PBEsol gives hexagonal zinc oxide ZnO (P6₃mc, #186) (wurtzite-type, uniaxial deformation normal to (0001) without Poisson relaxation) a true tensile stress (at 15% tensile strain) of 22.0 GPa and a true tensile stress (at 18% tensile strain) of 11.4 GPa. r2SCAN predicts that an ordered alloy with In substituting for 1 of 16 Cu atoms in Cu (Fm-3m, #225) (charge-neutral Cu₁₅In supercell (Im-3m) under uniaxial tensile stress along [110]) has a true tensile stress (at 1% tensile strain) of 1.21 GPa, a true tensile stress (at 2.5% tensile strain) of 2.63 GPa, a true tensile stress (at 5% tensile strain) of 3.95 GPa, a true tensile stress (at 6.2% tensile strain) of 4.11 GPa, a true tensile stress (at 7.5% tensile strain) of 4.01 GPa and a true tensile stress (at 10% tensile strain) of 2.85 GPa. r2SCAN predicts that an ordered alloy with Sb substituting for 1 of 16 Mo atoms in Mo (Im-3m, #229) (uncharged Mo₁₅Sb ordered cell, symmetry Pm-3m, pulled along [100] under uniaxial stress) has a true tensile stress (at 13.7% tensile strain) of 24.1 GPa, a true tensile stress (at 15% tensile strain) of 23.9 GPa and a true tensile stress (at 17.5% tensile strain) of 21.8 GPa. RPBE gives tetragonal ruthenium oxide RuO₂ (P4₂/mnm, #136) (rutile-type, pulled along [110] with all other stress components at zero) a true tensile stress (at 1% tensile strain) of 3.79 GPa and a true tensile stress (at 2.5% tensile strain) of 8.98 GPa. PBEsol predicts that hexagonal tantalum silicide TaSi₂ (P6₂22, #180) (C40 structure, uniaxial tension along [10-10], all other stress components relaxed) has a true tensile stress (at 15% tensile strain) of 26.0 GPa, a true tensile stress (at 16.3% tensile strain) of 26.0 GPa, a true tensile stress (at 17.5% tensile strain) of 26.0 GPa, a true tensile stress (at 18.8% tensile strain) of 25.4 GPa and a true tensile stress (at 20% tensile strain) of 24.6 GPa. RPBE gives RhSi (P213) (B20 structure, in tension along [100], other stresses relaxed) a true tensile stress (at 1% tensile strain) of 1.78 GPa, a true tensile stress (at 2.5% tensile strain) of 4.02 GPa, a true tensile stress (at 3.8% tensile strain) of 5.22 GPa, a true tensile stress (at 4.4% tensile strain) of 5.56 GPa, a true tensile stress (at 5% tensile strain) of 5.61 GPa and a true tensile stress (at 5.6% tensile strain) of 5.50 GPa. PBEsol gives tetragonal titanium oxide TiO₂ (I4₁/amd, #141) (anatase, [110] tension, other stress components zero) (remark: past the first instability in r2SCAN) a true tensile stress (at 7.5% tensile strain) of 13.1 GPa, a true tensile stress (at 10% tensile strain) of 17.4 GPa, a true tensile stress (at 12.5% tensile strain) of 21.6 GPa, a true tensile stress (at 15% tensile strain) of 25.6 GPa, a true tensile stress (at 17.5% tensile strain) of 29.3 GPa and a true tensile stress (at 20% tensile strain) of 32.7 GPa. PBEsol predicts that cubic BAs (F-43m, #216) ([111] tensile test at a constant confining pressure of 8 GPa, other stresses relaxed, stress and strain measured from the hydrostatically compressed state) has a true tensile stress (at 1% tensile strain) of 3.70 GPa, a true tensile stress (at 2.5% tensile strain) of 8.96 GPa, a true tensile stress (at 5% tensile strain) of 17.0 GPa, a true tensile stress (at 7.5% tensile strain) of 24.0 GPa, a true tensile stress (at 10% tensile strain) of 29.9 GPa and a true tensile stress (at 12.5% tensile strain) of 34.4 GPa.